First-principles data

Calculations on ordered Mg₀.₂₅Cd₀.₂₅Zn₀.₅O in R3m with r2SCAN+rVV10 (remark: doubtful: it includes the strain energy of another functional's geometry) yield an E_form of -1.81 eV atom⁻¹. With SevenNet-0+D3(BJ) (machine-learned potential), we obtain for bismuth tantalate (BiTaO₄) in Cmc2₁ an E_form of -2.32 eV atom⁻¹. With WC, we obtain for ZrNb₂C₂ (zirconium niobium carbide) in Immm (remark: doubtful: it includes the strain energy of another functional's geometry) an E_form of -0.73 eV atom⁻¹. Calculations on HfZrNiSi3 in Amm2 with DFT (LDA) yield an E_form of -0.57 eV atom⁻¹. Calculations on ordered RhSn₁.₅Ge₀.₅ in Fmm2 with rev-vdW-DF2 (remark: doubtful: it includes the strain energy of another functional's geometry) yield an E_form of -0.21 eV atom⁻¹. Calculations on the Zr-Au compound Zr₂Au₃ in P4/nmm with DFT (r2SCAN) yield an E_form of -0.64 eV atom⁻¹. Calculations on Cu2InGaTe4 in I-42m with WC yield an E_form of -0.21 eV atom⁻¹. With DFT (LDA), we obtain for Ag₄HClBr₂ in P2/m (remark: doubtful: it includes the strain energy of another functional's geometry) an E_form of -0.27 eV atom⁻¹. Calculations on Hf2S3Te in P3m1 with rVV10 yield an E_form of -1.44 eV atom⁻¹. With r2SCAN+D3(BJ), we obtain for MgCd2Cl6 in C2/m an E_form of -1.68 eV atom⁻¹. Calculations on Ti6GaSi in Pm-3 with hybrid DFT (HSE06) yield an E_form of -0.35 eV atom⁻¹. With rMS-RPBEl, we obtain for monocalcium aluminate (CaAl₂O₄) in P2₁/m an E_form of -2.92 eV atom⁻¹. Experimentally, CaAl2O4 (amorphous) has a formation enthalpy of -550 kcal/mol. Calculations on K2CdSnS4 in C2 with DFT (PBEsol) yield an E_form of -0.87 eV atom⁻¹. With DFT (LDA), we obtain for NaGaIn₂I₆ (sodium gallium indium iodide) in R3̄ an E_form of -0.82 eV atom⁻¹. With hybrid DFT (HSE06), we obtain for Co₂AgSi₂ (cobalt silver silicide) in P4/mbm (remark: doubtful: it includes the strain energy of another functional's geometry) an E_form of -0.08 eV atom⁻¹. Calculations on YAgAs (yttrium silver arsenide) in P6̄m2 with DFT (r2SCAN) yield an E_form of -0.79 eV atom⁻¹. Calculations on NaCeS₂ (sodium cerium sulfide) in R3̄m with hybrid DFT (HSE06) yield an E_form of -2.21 eV atom⁻¹. With DFT (r2SCAN), we obtain for ordered Cd₀.₅Zn₀.₅Al₁.₅In₀.₅O₄ in Cm an E_form of -2.38 eV atom⁻¹. With DFT (PBEsol), we obtain for MgBePb2As4 in I-4 an E_form of -0.03 eV atom⁻¹. With DFT (r2SCAN), we obtain for Zn₃La₃SiGe₂ in R32 an E_form of -0.77 eV atom⁻¹. Calculations on Al₄InN₄As in R3m with DFT (r2SCAN) yield an E_form of -0.81 eV atom⁻¹. Calculations on aluminum niobate (AlNbO₄) in P2₁/c with DFT (r2SCAN) yield an E_form of -3.01 eV atom⁻¹. With hybrid DFT (HSE06), we obtain for Ga3BNAs3 in Amm2 an E_form of -0.21 eV atom⁻¹. With DFT (r2SCAN), we obtain for CaInFeF₆ (calcium indium iron fluoride) in P3m1 an E_form of -2.83 eV atom⁻¹. With MACE-MPA-0 (machine-learned potential), we obtain for In5Al3As8 in Cm an E_form of -0.32 eV atom⁻¹. Calculations on the Ti-W-Cu compound Ti₄WCu₃ in P4/mmm with DFT (r2SCAN) yield an E_form of -0.07 eV atom⁻¹. Calculations on MgPb₂Sn₂Te₅ (magnesium lead tin telluride) in Imm2 with DFT (r2SCAN) yield an E_form of -0.49 eV atom⁻¹. Calculations on ordered PtSi₀.₂₅Ge₀.₇₅ in Pmm2 with SOGGA yield an E_form of 0.40 eV atom⁻¹. Calculations on InGa3P3As in R3m with OFR2 yield an E_form of -0.37 eV atom⁻¹. With r2SCAN+D3(BJ), we obtain for PSeCl in R3m an E_form of -0.22 eV atom⁻¹. With TM, we obtain for Sc3CuO6 in P-1 (remark: doubtful: it includes the strain energy of another functional's geometry) an E_form of -2.83 eV atom⁻¹. Calculations on the Y-Li-Al compound Y₃LiAl₂ in P4/mmm with PET-MAD-S 1.6 (machine-learned potential) yield an E_form of -0.30 eV atom⁻¹.